DFT results

According to r²SCAN+rVV10, Bi₂B₃Br₃ (space group P1, No. 1) has a density of 5.21 g/cm³, an energy above the lowest-energy combination of other phases of 22 meV per atom and an E_coh per atom of 3.94 eV per atom. At the DFT-r2SCAN level, Mg5Ta4O15 (space group P3) shows a density of 6.89 g/cm³, an energy above the lowest-energy combination of other phases of 64 meV per atom and an E_coh per atom of 6.51 eV per atom. According to DFT-r2SCAN, Cs₅BaPd₉Se₁₂ (space group Fmm2, No. 42) has a density of 5.80 g/cm³, an energy above the lowest-energy combination of other phases of 43 meV per atom, an E_coh per atom of 3.58 eV per atom and a N(EF) of 0.35 per eV per atom. At the DFT-r2SCAN level, MgCd2GeTe4 (space group I-4) shows a density of 4.84 g/cm³, an energy above the lowest-energy combination of other phases of 106 meV per atom and an E_coh per atom of 2.56 eV per atom.